Computed values

* trigonal UInMgCl6 [No. 163]: r2SCAN+U net magnetization 0.33 μ_B/atom
* tetragonal TlGd [No. 123]: DFT (r2SCAN) net magnetization 0.00 μ_B/atom
* Ti6MoNi5 [Immm]: DFT (r2SCAN) net magnetization 0.00 μ_B/atom
* Ba3CdPu2O9 [P321]: r2SCAN+U net magnetization 0.00 μ_B/atom